First-principles data

At the DFT-PBE level, RbKCl2 [P4/mmm] (+1% uniaxial strain along [100]) shows a computed min. direct gap of 4.861 eV.

At the DFT-PBEsol level, LaGa2 [P6/mmm] (on the lattice of LaCu2) shows a minimum optical phonon frequency ω_min at the Γ point (imaginary modes negative) of 64.87 1/cm.